First-principles data

the reaction HCOOH* → COOH* + H* on Mo(321) precovered with 5.4 I per nm², 1.11 nm² cell | optB88-vdW//rev-vdW-DF2 (remark: the same calculation in rev-vdW-DF2 missed its lab check on clean surfaces' barriers; the layer rearranges into a higher form than its reference, and a lower one may exist; no saddle, as the path falls straight to the products) | energy of the proposed path's top above the adsorbed reactant: 0.28 eV | energy of the proposed path's top above the separately adsorbed products: 0.82 eV
adsorbate-free Ru(0001) surface, ordered monolayer of the phosphonic acid C12H27O3P (R-PO(OH)2 → RPO3H* + ½ H2, R = dodecyl) | optB88-vdW on rev-vdW-DF2 geometries (remark: not checked against measurements; a small difference, which magnifies errors) | reaction energy per added molecule (on going from 3.17 to 3.97 per nm², negative if favourable): -4.0 eV | reaction energy per added molecule (on going from 3.97 to 4.54 per nm², negative if favourable): -3.8 eV
α-Al2O3 [R-3c, rhombohedral], Hf–La defect pair (Hf_Al–La_Al), lowest-energy configuration for each charge state | DD-r²SCAN (remark: not checked against measurements) | relaxation volume (charge -1, Fermi level at the valence band top): 33.4 Å³ | relaxation volume (charge -1, Fermi level at the conduction band bottom): 25.3 Å³
reactant complex of the gas-phase protolysis NbH3Cp2 + HI → NbH3CpI + CpH, singlet state | ωB97M-V//ωB97X-D3(BJ) (remark: not checked against measurements) | enthalpy at 298 K relative to the separated reactants: -21.8 kJ/mol
Cu substituting for Si at the coincidence interface of tetragonal MoSi2(110) with Ti(0001), one solute atom per 0.71 nm², matched at 4:9 surface cells, rotated by 0.1°, Ti strained by 2.8% and 2.5% | r²SCAN (remark: not checked against measurements; an idealized interface, with no sites tried inside the Ti; a lower structure may exist; a lower, rearranged form isn't counted) | segregation energy from a substitutional site in bulk MoSi2 (negative if bound) (most stable site): 0.09 eV
Si2N2O [Cmc21, orthorhombic], Ge on the Si site, charge -2, atom: O with 1 Si at 1.60 Å and 1 Ge at 1.83 Å, 1.8 Å from the defect | PBEsol ΔSCF on r²SCAN geometries (remark: such values missed their lab check; metastable, as the same atoms form a lower defect) | core-level O 1s binding-energy shift (relative to the perfect crystal): -2.84 eV
B1 MgO, Ga–N defect pair (Ga_Mg–N_O), charge +1, spin 1/2, about C2v symmetry, nucleus: Ga with 1 N at 1.99 Å and 5 O at 2.02 to 2.06 Å, part of the defect, 1.99 Å from the atom with the most spin | r²SCAN on HSE06 geometries | quadrupole coupling eQVzz/h of ⁶⁹Ga: -23.3 MHz | net spin on the atom (in its Voronoi cell): -0.007 electrons
HfZrO4 [Pc, monoclinic], Al–H defect pair (Al_Zr–H_i), total spin moment of 1 μB in the +1 charge state and 0 μB in the 0 charge state | HISS (remark: the same atoms are lower as another defect) | mass-weighted displacement ΔQ between the charge states (+1/0): 3.13 amu^½ Å | largest displacement of an atom between the charge states (+1/0): 0.26 Å
amorphous Al2O3 on cubic bixbyite In2O3(001), O atom (bonded to 2 Al at 1.84 to 1.96 Å and 1 In at 2.21 Å; 2.0 Å from the defect's centre; 0.5 Å into the amorphous Al2O3 from the interface) at an O vacancy (charge 0; 0.1 Å into the amorphous Al2O3 from the interface) in a stack | r²SCAN ΔSCF on HSE06 geometries (remark: atoms' shifts narrowly missed their lab check; one small model of the interface; includes a wider rearrangement of the stack; includes this model's interface dipole) | core-level O 1s binding-energy shift (relative to the mean line inside the bixbyite In2O3 without the defect): 0.77 eV
the aqueous cleavage of the Sc-O bond of Sc(OH)2(H2O)-OSi(OH)3 (a cluster model of a silicate of Sc) by H2O2 (keeping its O-O bond), 3 further explicit waters, etchant at 1 mol/L, a path on which the metal first binds the new group | LC-ωPBE-D3(BJ)/SMD//B3LYP-D4 (remark: this method missed its lab check; the change with temperature is unreliable; the metal has fewer neighbors than in many solids, so may react far more easily than its film; the metal may hold too few waters; ωB97M-V's barriers on metals are below measured ones; forms with a further bridge, which can be much lower, were left out) | log10 of the Eyring rate per bond in s⁻¹ (80 °C, 1 mol/L of etchant): 5.7
tetragonal SrTiO3(001) surface with SrO termination, bare to begin with, plus 9.9 adsorbed HF per nm², reaction HF(g) → HF(surface, split or whole), 1.21 nm² surface cell | rev-vdW-DF2//r²SCAN+rVV10 (remark: not checked against measurements; a rebuilt layer, which a real surface needn't reach) | mean reaction energy (from zero up to this coverage): -1.63 eV | mean reaction energy (from 7.4 per nm² up to this coverage): -1.31 eV
one scandium atom incorporated on the cobalt sublattice of CoSi at 0.9 Å below the Co/Si-terminated (100) face, structural relaxation displaces scandium from the site | BEEF-vdW on rescaled rev-vdW-DF2 geometries (remark: the same calculation in rev-vdW-DF2 missed its lab check on pure metals) | segregation energy (from the like site 4.3 Å deep, negative if this site is favored): -2.24 eV